HSE gives Ga2SSeTe [Cm] a minimum interatomic distance of 2.321 angstrom. HSE gives Cs4RuO4 [C2/m] a minimum interatomic distance of 1.882 angstrom. HSE gives a (100)-oriented AuLiS2 surface [C2/m] (10.1 Å thick film) (remark: doubtful: two programs disagree under PBEsol) a minimum interatomic distance of 2.350 angstrom. r²SCAN predicts that Ag5SnSe6 [C2/m] has a minimum interatomic distance of 2.608 angstrom. HSE gives KLiO2Zn [C2/m] a minimum interatomic distance of 1.915 angstrom. r²SCAN gives MoNbW [C2/m] a minimum interatomic distance of 2.743 angstrom. r²SCAN predicts that Cu3La3Ni [C2/m] has a minimum interatomic distance of 2.449 angstrom. GGA-PBEsol predicts that Eu5Pd2 [C2/c] has a minimum interatomic distance of 2.936 angstrom. GGA-PBEsol predicts that CoRh2Se6 [C2/m] has a minimum interatomic distance of 2.349 angstrom. GGA-PBEsol predicts that ScBi2AlO6 [P21/c] has a minimum interatomic distance of 1.924 angstrom. r²SCAN gives Ag5BiTe6 [C2/m] a minimum interatomic distance of 2.839 angstrom. HSE predicts that ordered Mg0.25Zn0.75O [C2/m] has a minimum interatomic distance of 1.943 angstrom. r²SCAN gives Ag3Sn4 [C2/m] a minimum interatomic distance of 2.837 angstrom. r²SCAN gives NiPdSn4 [P2_1/c] a minimum interatomic distance of 2.555 angstrom. HSE predicts that K4O4Th [C2/m] has a minimum interatomic distance of 2.285 angstrom. r²SCAN predicts that AuZn5 [P2_1/m] has a minimum interatomic distance of 2.601 angstrom.